Calculated properties

compound; symmetry; system; method; remark; work function [eV]
PuOI; P4/nmm; sheet, 2 layers; LDA+U; doubtful; 5.4
Ga2ZnCuLa(100) slab; I-4m2; thickness t = 4.3 Å; r²SCAN+SOC; -; 3.9
AlPtCa(100) slab; Pnma; thickness t = 14.2 Å; WC; -; 3.6
Sc3GeS2(11-20) slab; P-3m1; thickness t = 5.6 Å; r2SCAN; -; 3.7
NbTe4; P4/mcc; (100) surface, 6.5 Å film; r²SCAN+SOC; -; 4.7
NiRu3(11-20) slab; P-6m2; thickness t = 8.0 Å; HISS; -; 4.4
AgTeSe4(110) slab; P2/c; thickness t = 4.0 Å; HSE06; -; 5.2
AgCuGa4; P4/mmm; (101) surface, 6.8 Å film; PBEsol; doubtful: the cells may differ in a second way, such as a distortion that only some of them made, so their differences needn't come from the stated change; 4.3
Pt7Mg3(100) slab; C2/m; thickness t = 20.8 Å; HSE06; -; 4.1
WYO4(010) slab; Cmmm; thickness t = 3.4 Å; LDA; doubtful; 4.0
MgAu2ZnAl; P3m1; (11-20) surface, 8.9 Å film; LDA; -; 4.3
PdNb2Te6; C2/m; sheet, 1 layer; mTASK; -; 4.5
Nb2Co2In; P4/mbm; (101) surface, 4.2 Å film; BLYP; -; 3.0
Al3CoRu2(101) slab; P4/mmm; thickness t = 5.6 Å; mTASK; doubtful: the cells may be in different spin or electronic states, so their differences needn't come from the stated change; 3.6
NbTaN2(11-20) slab; P-6m2; thickness t = 7.3 Å; vdW-DF-cx; -; 4.0
Cu5NiRu2(11-20) slab; P3m1; thickness t = 6.4 Å; vdW-DF2; -; 4.7
CuAg2Mg(100) slab; I4/mmm; thickness t = 6.0 Å; r²SCAN+D3(BJ); -; 4.2
InIr4Y5(110) slab; P4/mmm; thickness t = 4.7 Å; PBEsol; -; 3.3
Sn2Pd4MgSr(11-20) slab; R-3m; thickness t = 6.8 Å; HSE06; -; 3.8
Ru3Nb(100) slab; I4/mmm; thickness t = 3.8 Å; SOGGA; -; 4.2
CuTi6Te2; -; (10-10)-oriented film, ~12 Å thick, indexed on the ordered crystal's axes, outermost Ti replaced by V; r2SCAN; doubtful; 3.6
Sc4InGaN2; P-6m2; (11-20) surface, 8.0 Å film; PBEsol; -; 2.9
GaCu2Ti3(110) slab; P4/mmm; thickness t = 7.9 Å; LDA; -; 4.1
SnAuAs; -; (11-20)-oriented film, ~8 Å thick, indexed on the ordered crystal's axes, outermost Au replaced by Ag; HSE06; -; 4.3